Calculated properties

Task: estimate the DD-r2SCAN result for the Hᵢ-F_O associate in alpha-Al₂O₃ (R3̄c, No. 167) (net spin 1 μB at charge +1 and 0 μB at charge 0) (remark: one charge is never the lowest (negative U); such values missed their lab check).
Answer: vertical emission energy if radiative (electron capture at charge +1) 2.17 eV, vertical photoionization energy (electron release from charge 0) 8.29 eV, vertical emission energy if radiative (hole capture at charge 0) 1.86 eV and vertical photoionization energy (hole release from charge +1) 7.98 eV

Q: What does hybrid DFT (HSE06) give for the Tc_Ge defect in tetragonal GeO₂ (net spin 2 μB at charge +1 and 3 μB at charge 0) (remark: such energies were too low in their lab check)?
A: The vertical emission energy if radiative (electron capture at charge +1) is 1.58 eV, the vertical photoionization energy (electron release from charge 0) is 3.32 eV, the vertical emission energy if radiative (hole capture at charge 0) is 0.46 eV and the vertical photoionization energy (hole release from charge +1) is 2.19 eV.

Q: What does HISS give for the V_O-Ga_Hf associate in HfZrO₄ (hafnium zirconium oxide) (Pc, No. 7) (on the O site with 2 Hf + 1 Zr neighbours at a mean 2.11 Å, net spin 0 μB at charge +1 and 1 μB at charge 0, in a metastable form at charge +1) (remark: one charge is never the lowest (negative U); such values missed their lab check)?
A: The vertical emission energy if radiative (electron capture at charge +1) is 0.44 eV and the vertical photoionization energy (electron release from charge 0) is 3.35 eV.

Q: What does hybrid DFT (HSE06) give for the B_Si-Al_Si associate in diamond cubic Si (net spin 1 μB at charge -1 and 0 μB at charge -2) (remark: the pair isn't bound at some charges; such energies were too low in their lab check)?
A: The vertical emission energy if radiative (electron capture at charge -1) is 0.53 eV and the vertical photoionization energy (hole release from charge -1) is 0.61 eV.

Task: estimate the HISS result for Si on Al's site next to a vacancy of N in wurtzite AlN (P63mc) (net spin 1 μB at charge +1 and 0 μB at charge 0) (remark: such values missed their lab check).
Answer: vertical emission energy if radiative (electron capture at charge +1) 1.48 eV, vertical photoionization energy (electron release from charge 0) 3.15 eV, vertical emission energy if radiative (hole capture at charge 0) 3.47 eV and vertical photoionization energy (hole release from charge +1) 5.14 eV

Task: estimate the DFT (r2SCAN) result for Zn on Si's site in 3C-SiC (F-43m) (net spin 2 μB at charge 0 and 1 μB at charge -1) (remark: such energies were too low in their lab check).
Answer: vertical emission energy if radiative (electron capture at charge 0) 0.94 eV and vertical photoionization energy (hole release from charge 0) 0.79 eV

Q: What does HISS give for B on Ga's site next to Ca on Ga's site in wurtzite GaN (P63mc) (net spin 1 μB at charge 0 and 0 μB at charge -1) (remark: such values missed their lab check)?
A: The vertical emission energy if radiative (electron capture at charge 0) is 1.70 eV, the vertical photoionization energy (electron release from charge -1) is 3.34 eV, the vertical emission energy if radiative (hole capture at charge -1) is 0.72 eV and the vertical photoionization energy (hole release from charge 0) is 2.36 eV.

Task: estimate the DD-r2SCAN result for the V_Y defect in C-type Y₂O₃ (on the Y site with 6 O neighbours at a mean 2.28 Å, net spin 2 μB at charge +1 and 1 μB at charge 0) (remark: the host also self-traps holes; such values missed their lab check).
Answer: vertical emission energy if radiative (hole capture at charge 0) 0.48 eV and vertical photoionization energy (hole release from charge +1) 3.10 eV

Task: estimate the DD-r2SCAN result for the Si_N-Al_Si associate in beta-Si₃N₄ (P6₃/m, No. 176) (on the N site with 3 Si neighbours at a mean 1.74 Å, net spin 0 μB at charge 0 and 1 μB at charge -1, in a metastable form at charge 0) (remark: a lower electronic state was found; one charge is never the lowest (negative U); the pair isn't bound at some charges; such values missed their lab check).
Answer: vertical emission energy if radiative (electron capture at charge 0) 2.13 eV, vertical photoionization energy (electron release from charge -1) 4.73 eV, vertical emission energy if radiative (hole capture at charge -1) 2.22 eV and vertical photoionization energy (hole release from charge 0) 4.82 eV

Task: estimate the hybrid DFT (HSE06) result for Rh on Ti's site in tetragonal SrTiO3 (I4/mcm) (net spin 2 μB at charge +1 and 1 μB at charge 0) (remark: depends on the cell's size; may include a distortion of the host itself; such energies were too low in their lab check).
Answer: vertical emission energy if radiative (electron capture at charge +1) 1.51 eV, vertical photoionization energy (electron release from charge 0) 3.24 eV, vertical emission energy if radiative (hole capture at charge 0) 0.11 eV and vertical photoionization energy (hole release from charge +1) 1.84 eV

Q: What does HISS give for the V_Ga-N_O associate in β-Ga₂O₃ (on the Ga site with 4 O neighbours at a mean 1.84 Å and the O site with 3 Ga neighbours at a mean 1.87 Å, net spin 0 μB at charge +2 and 1 μB at charge +1) (remark: one charge is never the lowest (negative U); the same atoms are lower as another defect; it has rearranged away from the named sites; such values missed their lab check)?
A: The vertical emission energy if radiative (electron capture at charge +2) is 0.43 eV and the vertical photoionization energy (electron release from charge +1) is 3.99 eV.

Q: What does DD-r2SCAN give for the Hᵢ-V_O associate in baddeleyite-type HfO₂ (on the O site with 3 Hf neighbours at a mean 2.08 Å, net spin 1 μB at charge +2 and 0 μB at charge +1, in a metastable form at charge +2) (remark: one charge is never the lowest (negative U); the pair isn't bound at some charges; such values missed their lab check)?
A: The vertical emission energy if radiative (electron capture at charge +2) is 4.71 eV.